DFT (PBEsol) run on Li3ClIBr in Cc finished: shear modulus (VRH average) = 6.34 GPa, E_VRH = 17.23 GPa, max. Γ phonon freq. (computed cell) = 367.6 cm-1, excess enthalpy over a mechanical mixture of Imm2 Li3ClI2 and Imm2 Li3ClBr2 = 2.491 meV/atom, VRH Poisson's ratio = 0.359, longitudinal sound velocity v_l (polycrystalline) = 3.153 km s⁻¹
RPA@PBEsol run on SnCoFeMn in Pmmm (remark: doubtful: it includes the strain energy of another functional's geometry) finished: formation enthalpy = 0.00 eV atom⁻¹